DFT results

HfTaS2Se2 in No. 10, atomically thin sheet, 2 layers thick; r²SCAN+rVV10 (remark: doubtful); work function Φ 5.08 eV
LaZrPd2Sb2, thin film exposing the (11-20) face, thickness ≈ 9 Å, indices referred to the ordered cell, Gd substituted for the outermost La; DFT (PBEsol); work function Φ 3.95 eV
Ta5VMo4 in P4/mmm, (101) surface, 9.4 Å film; HSE06 hybrid DFT; work function Φ 3.76 eV
Co3CuAl2(110) surface in No. 99, 3.9 Å thick film; HSE06 hybrid DFT; work function Φ 4.29 eV
Hf2Ni3CuAl2(11-20) surface in No. 156, 4.1 Å thick film; DFT (PBEsol); work function Φ 4.41 eV
FePt5(10-10) surface in No. 189, 16.5 Å thick film; r2SCAN meta-GGA; work function Φ 5.23 eV
BaZrPd2Sb2 in P-3m1, (11-20) surface, 6.8 Å film; DFT (PBEsol); work function Φ 3.58 eV
BaAg2Sn2(100) surface in No. 139, 9.6 Å thick film; HSE06 hybrid DFT; work function Φ 3.71 eV